Computed values

Rb7Ca2Y7Se16 in R3m
functional: r²SCAN+rVV10
remark: the crystal is unstable
energy to give off solid Se: 4.02 eV per Se atom

Ba3CaSe4 in P-3m1
functional: r2SCAN
remark: the crystal is unstable
energy to give off solid Se: 3.90 eV per Se atom

NaSbSe2 in C2/c
functional: r²SCAN+rVV10
energy to give off solid Se: 0.70 eV per Se atom
mass that the first step gives off as Se: 26.1 %

BaYCuSe3 in Cmcm
functional: r²SCAN+rVV10
energy to give off solid Se: 1.24 eV per Se atom
mass that the first step gives off as Se: 7.5 %

AgScP2Se6 in P-31c
functional: r²SCAN+rVV10
energy to give off solid Se: 0.27 eV per Se atom
mass that the first step gives off as Se: 49.0 %

TlCuThSe3 in Cmcm
functional: r2SCAN
energy to give off solid Se: 1.05 eV per Se atom
mass that the first step gives off as Se: 5.4 %

orthorhombic lithium indium diselenide
functional: r²SCAN+rVV10
energy to give off solid Se: 1.32 eV per Se atom
mass that the first step gives off as Se: 42.4 %

Sr2HfSe4 in Pbam
functional: r²SCAN+rVV10
remark: the crystal is unstable
energy to give off solid Se: 1.62 eV per Se atom

BaLa2Se4 in I-42d
functional: r²SCAN+rVV10
energy to give off solid Se: 2.79 eV per Se atom
mass that the first step gives off as Se: 10.8 %

LuAgSe2 in P212121
functional: r2SCAN
remark: the crystal is unstable
energy to give off solid Se: 0.35 eV per Se atom

NaNbSe2 in P63/mmc
functional: r2SCAN
energy to give off solid Se: 1.92 eV per Se atom